{"compound": "HfGeO4", "space_group": "I-4m2", "method": "hybrid DFT (HSE06)", "remark": "doubtful: two programs disagree under PBEsol", "heat of formation [eV atom⁻¹]": -2.55}
{"compound": "TiWCo4Ag2", "space_group": "P-4m2", "method": "DFT (LDA)", "heat of formation [eV atom⁻¹]": 0.14}